Simulation summary

- silanol-terminated SiO<sub>2</sub>(101) in the α-cristobalite structure, α<sub>OH</sub> = 4.9 OH/nm² (single silanols only), reaction O-WF5* + BH3 → O-WHF4* + BH2F (ligand swap with a co-reactant; following O-H* + WF6 → O-WF5* + HF; the grafted W is bonded to one O of the surface), 1.63 nm² supercell: ωB97M-V//r2SCAN+rVV10 (remark: not checked against measurements; a higher saddle may lie on the way; a lower path may exist) E<sub>a</sub>,fwd, largest local-minimum-to-saddle rise 0.79 eV, ΔE‡ measured from the infinitely separated reactants -0.03 eV, back-reaction barrier (largest minimum-to-saddle climb) 0.47 eV, energetic span δE, max(E<sub>j</sub> − E<sub>i</sub>) with state j after state i, desorption included 0.89 eV